Formula & Space group & Method & Bulk modulus [GPa] \\
\hline
Cr1 Li1 Na1 O4 & Cmcm & PET-OMAD-S (machine-learned potential) & 44 \\
C3 Hf1 Ta2 & P$\bar{3}$m1 & MACE-MPA-0 (machine-learned potential) & 353 \\
ordered Ge$_{0.25}$Si$_{0.75}$ & Cm & GFN1-xTB (tight binding) & 81 \\
ordered GaP$_{0.25}$As$_{0.5}$Sb$_{0.25}$ & Pmm2 & MACE-MPA-0 (machine-learned potential) & 61 \\
Mg2CdZnS4 & Pm & GGA-PBEsol & 63 \\
B8 Fe4 Ni1 Pd3 & Cm & MACE-MPA-0 (machine-learned potential) & 192 \\
Au2 Cu1 Sn3 & P$\bar{3}$m1 & SevenNet-0 (machine-learned potential) & 73 \\
ordered Ba$_2$Hg$_{0.5}$Cd$_{0.5}$Sn & R$\bar{3}$m & r2SCAN+rVV10 & 29 \\
Al2 As3 Ga1 & Immm & LDA & 89 \\
ordered Zn$_{0.75}$Cd$_{0.25}$S$_{0.75}$Se$_{0.25}$ & Amm2 & r²SCAN & 69 \\
ordered Al$_{0.625}$In$_{0.125}$Ga$_{0.25}$P$_{0.75}$As$_{0.25}$ & P1 & PET-OMat-S (machine-learned potential) & 73 \\
Ca1 Mg1 Se2 & P4/mmm & SevenNet-0 (machine-learned potential) & 60 \\